- Co<sub>3</sub>FeMn<sub>4</sub> [Im-3m, cubic]: PET-OMat-S (machine-learned potential) longitudinal speed of sound in a polycrystal 5.821 km/s, transverse speed of sound in a polycrystal 3.379 km/s, elastic Debye temperature 495.5 K
- KIn3Br4 [Cmmm]: r²SCAN density 4.006 g/cm³, mean distance to the nearest neighbour 3.301 Å, lattice constant a 9.401 Å, lattice constant b 13.26 Å, lattice constant c 4.677 Å, mean distance from the K site to its 6 nearest neighbours 3.290 Å
- AsMnOSc [P4/nmm, tetragonal], (001) biaxial strain, ε<sub>∥</sub> = +1%, ε<sub>⊥</sub> = 0: r²SCAN net moment 0.97 μB per atom
- Lu<sub>2</sub>O<sub>2</sub>Te [P-3m1, trigonal], (10-10) biaxial strain, ε<sub>∥</sub> = +1%, ε<sub>⊥</sub> = 0: PET-OMat-S (machine-learned potential) (remark: without LO-TO splitting) top optical phonon 454 cm⁻¹
- PdSnF6 [R-3]: GGA-PBEsol (remark: doubtful: two programs disagree under PBEsol) volume 15.9 Å³ per atom
- CuGaHg<sub>2</sub>Se<sub>4</sub> [I-4, tetragonal]: GAM volume 28.2 Å³ per atom
- TlPF6 [R-3], on the lattice of TlAsF6: r²SCAN mean distance to the nearest neighbour 1.799 Å, mean distance from the P site to its 6 nearest neighbours 1.620 Å
- AuSiSr [P6<sub>3</sub>/mmc, hexagonal]: r2SCAN+SOC energy of formation -0.73 eV per atom
- InZr<sub>3</sub> [I4/mmm, tetragonal]: HISS lowest optical phonon at the zone centre (negative if imaginary) 122.2 cm⁻¹
- stannite-type CuInMn<sub>2</sub>Se<sub>4</sub>, (001)-plane biaxial strain: -1.5%: r²SCAN lowest optical phonon at the zone centre (negative if imaginary) 58.01 cm⁻¹
- Pb2SiC [P3m1]: r²SCAN energy of formation 0.64 eV per atom
- Au<sub>2</sub>MgTa [P4/mmm, tetragonal], using the MgTaIr<sub>2</sub> cell parameters: GGA-PBEsol density of states within about 0.2 eV of the Fermi level 0.540 states/eV per atom, mean Fermi velocity 6.736 10⁵ m/s, Drude plasma energy (mean over directions) 6.926 eV, Drude plasma energy (in the basal plane) 7.607 eV, Drude plasma energy (along c) 5.306 eV, resistivity times mean free path, ρλ (mean over directions) 7.753 10⁻¹⁶ Ω m²